DFT results

Within MACE-MPA-0 (machine-learned potential), NiPd<sub>5</sub>Si<sub>3</sub> (Amm2) (remark: doubtful: the cell and its end members may not have kept one structure) is found to have an energy of mixing from Pd2Si and Ni2Si in the P-62m structure of 49.80 meV/atom.